First-principles data

According to PET-OMat-S (machine-learned potential), Al₄Cu₂Ag (space group Cmmm) has a ΔH_f of -0.07 eV per atom. According to r2SCAN+SOC, SiGe₇ (space group I4̄2m) (remark: doubtful: it includes the strain energy of another functional's geometry) has a ΔH_f of 0.00 eV per atom. According to r2SCAN, Mn₄Co₃Fe (space group Im3̄m) (remark: doubtful) has a ΔH_f of -0.06 eV per atom. According to HSE06, Ti₂Na₂RbCsO₆ (space group Amm2) has a ΔH_f of -2.51 eV per atom. According to r2SCAN, Mn₂AuLa (space group R3m) (remark: not the ground state) has a ΔH_f of -0.23 eV per atom. At the PBEsol level, Ag₂MgBaTe₂F₂ (space group P4mm) shows a ΔH_f of -1.59 eV per atom. At the r2SCAN level, Cu₂AgSbTe₄ (space group I4̄2m) shows a ΔH_f of -0.08 eV per atom. At the HSE06 level, Nb₃Hf₄ (space group I4/mmm) shows a ΔH_f of 0.19 eV per atom. According to optB88-vdW, TiHfS₄ (space group C2/c) (remark: doubtful: it includes the strain energy of another functional's geometry) has a ΔH_f of -1.65 eV per atom. At the MACE-MPA-0 (machine-learned potential) level, CoGeN₂ (space group P6₃/mmc) (remark: doubtful: it relaxed to a cell whose proportions differ from the given one's by over 8%) shows a ΔH_f of 0.47 eV per atom. At the HSE06 level, RuMoSi (space group I4mm) (remark: doubtful: it includes the strain energy of another functional's geometry) shows a ΔH_f of -0.46 eV per atom. According to SevenNet-l3i5 (machine-learned potential), YGa2AlN4 (space group Pm) has a ΔH_f of -0.89 eV per atom. At the PET-MAD-S 1.6 (machine-learned potential) level, RbCdIrI4Cl2 (space group C2) shows a ΔH_f of -0.99 eV per atom. At the HSE06 level, Sn₅InNi₂Sr₂ (space group Amm2) shows a ΔH_f of -0.44 eV per atom. At the optPBE-vdW level, Sc₂B (space group P3̄m1) shows a ΔH_f of -0.05 eV per atom. According to MS2, La₄O₄BrClI₂ (space group I4mm) (remark: doubtful: it includes the strain energy of another functional's geometry) has a ΔH_f of -3.14 eV per atom.